| formula | space group | case | functional | remark | formation energy [eV] |
|---|---|---|---|---|---|
| TaNb3C2N2 | P-6m2 | neutral Ta vacancy, 32-atom cell, from the pure elements | PBEsol | - | 4.64 |
| CsF6FeGa | P312, trigonal | neutral native Ga interstitial, 27-atom cell, μ_i = μ_i(pure element) | PBEsol | - | 2.52 |
| Hf3InZr3 | P63/m, hexagonal | neutral Hf monovacancy, 28-atom cell, μ_i = μ_i(pure element) | PBEsol | - | 2.15 |
| Ba3SrAu4 | Im-3m | neutral Sr vacancy, 32-atom cell, from the pure elements | r2SCAN | - | 1.36 |
| Ag3Al4AuSr2 | P-4m2, tetragonal | neutral native Sr interstitial, 30-atom cell, μ_i = μ_i(pure element) | r2SCAN+SOC | doubtful: it includes the strain energy of another functional's geometry | 2.67 |
| Pd9Sb2Zr | P4/mmm, tetragonal | neutral O in an interstitial position, 24-atom cell, μ_i = μ_i(pure element) | PBEsol | - | -0.73 |
| Cd2PbSTe2 | P3m1, trigonal | neutral S monovacancy, 24-atom cell, μ_i = μ_i(pure element) | r2SCAN+rVV10 | doubtful: it relaxed to a cell whose proportions differ from the given one's by over 8% | 2.08 |
| CuPt4Se8 | R-3m, rhombohedral | neutral Cu on the Se site (3-fold site), 26-atom cell, μ_i = μ_i(pure element) | PBEsol | - | 2.27 |
| NbW2MoB4 | Amm2 | neutral B vacancy (site 3 of 3), 24-atom cell, from the pure elements | MS-PBEl | doubtful: it includes the strain energy of another functional's geometry | 1.19 |
| Nb2PtGa3 | P63/mmc | neutral Nb vacancy, 36-atom cell, from the pure elements | r2SCAN | - | 2.78 |
| W5Mo3 | Pmm2 | neutral W vacancy (site 1 of 5), 32-atom cell, W-rich | SevenNet-l3i5 (machine-learned potential) | - | 3.48 |
| Cd2MgSe5Sn2 | Cm, monoclinic | neutral Sn monovacancy (site 2 of 2), 30-atom cell, μ_i = μ_i(pure element) | SevenNet-0 (machine-learned potential) | - | 0.58 |
| C2SeSnTi4 | P-6m2, hexagonal | neutral C monovacancy, 32-atom cell, μ_i = μ_i(pure element) | vdW-DF2 | doubtful: it includes the strain energy of another functional's geometry | 3.04 |
| Ca2P3Pt7Sc | I-4m2, tetragonal | neutral native Sc interstitial, 26-atom cell, μ_i = μ_i(pure element) | PBEsol | - | -0.27 |
| Ca3Cu2Mg2P4 | P-3m1, trigonal | neutral Ca on the Mg site, 33-atom cell, μ_i = μ_i(pure element) | HSE06 | doubtful: it includes the strain energy of another functional's geometry | 0.40 |
| Co6Mn5Si | Immm, orthorhombic | neutral O in an interstitial position, 24-atom cell, μ_i = μ_i(pure element) | HSE06 | doubtful: it includes the strain energy of another functional's geometry | 0.06 |